DFT results

Compound  Case  Theory  Remark  Result
an N dangling bond (backed by two Si) with added H near the interface of Si3N4 on the polar faces of Al0.25Ga0.75N  1.8 Å into the amorphous Si3N4 from interface 2, the N face, (000-1), of Al0.25Ga0.75N against Si3N4  r2SCAN  one site in one model; a lower structure may be missing; not checked against measurements  passivation reaction energy (negative if exothermic) exchanging atoms with H2 molecules (Fermi level at mid-gap of Al0.25Ga0.75N) -2.01 eV
V_O with added H near the a-ZrO₂/a-Al₂O₃ interface  1.9 angstroms inside the Al₂O₃ (amorphous) from interface 1  HSE06  one site in one model; a lower structure may be missing; the passivant doesn't stay bonded at the defect; includes a wider rearrangement of the stack; not checked against measurements  passivation reaction energy (negative if exothermic) exchanging atoms with H2 molecules (Fermi level at mid-gap of amorphous ZrO2) -0.47 eV